First-principles data

α-cristobalite SiO2(101) with 4.9 single silanols per nm², band of the bend of CH bonded to two C and Hf (the 4th highest in wavenumber of 5 such; 2 modes per cell) at the reacting site before the step O-Hf(C5H5)(OH)2* + H2O → O-Hf(OH)3* + CpH (earlier: HfCp(NMe2)3 binds at O-H and loses NMe2 as HNMe2, then H2O replaces the grafted group's NMe2 with OH, releasing HNMe2 (twice)), 1.6 nm² cell
functional: rev-vdW-DF2
remark: not checked against measurements
infrared band strength per cell for out-of-plane polarisation: 0.9 km/mol